Calculated properties

formula; symmetry; system; method; electron work function [eV]
Ba2Ag2CoO2Se2; I4/mmm; (100) surface, 8.1 Å film; DFT-LDA; 3.8
CaMgAu2(11-20) surface; R-3m; 7.0 Å thick film; HSE06 hybrid DFT; 3.1